Calculated properties

tetragonal CdAu₂SiS₄ (space group P4̄) was studied in r2SCAN, where its density equals 4.66 g/cm³, its energy above competing phases equals 85 meV/atom and its cohesive energy equals 3.50 eV/atom. Within r2SCAN, tetragonal SnSiSe₄ (space group I4̄) is found to have a density of 4.33 g/cm³, an energy above competing phases of 15 meV/atom and a cohesive energy of 3.47 eV/atom.